compound & method & energy from the start [eV] \\
\hline
Ru: the Ru(0001) surface with 1 Cu, 1 O and 1 H added, structure d7cd70 & DFT-r2SCAN & -0.69 \\
GaN: GaN with 1 Mg, 2 O and 1 H added, and 1 N removed, in charge state −2, structure f4dca0 & DFT-r2SCAN & -3.16 \\
Si: the Si(001) surface with 3 N and 2 O added, structure f596fa & PBEsol & -0.56 \\
SiC: 4H-SiC with 2 C, 1 F and 1 N added, in charge state +1, structure 95289f & PBEsol & -0.78 \\
SiO2: α-quartz with 1 O and 1 P added, and 1 Si removed, in charge state +1, structure b6f002 & DFT-r2SCAN & -2.80 \\
Cu: the Cu(100) surface with 1 Cu, 1 O and 1 H added, structure 0f67dc & PBEsol & -0.55 \\
HfO2: polar orthorhombic HfO2 with 1 Sr and 2 H added, and 1 Hf and 1 O removed, in charge state +1, structure bf0c77 & DFT-r2SCAN & -1.41 \\
AlN: AlN with 5 N added, in charge state +2, structure 79bd10 & PBEsol & -0.22 \\
MgO: MgO with 2 B and 1 H added, and 3 Mg removed, in charge state −2, structure eed5be & PBEsol & -0.02 \\
InP: InP with 2 N added, and 2 In and 1 P removed, structure 369c3c & PBEsol & -1.50 \\
MoS2: monolayer MoS2 with 2 Ni and 1 Re added, and 1 Mo and 1 S removed, structure 6a08ad & PBEsol & 0.02 \\
WSe2: monolayer WSe2 with 2 O added and 1 Se removed, structure 131bfb & PBEsol & 0.57 \\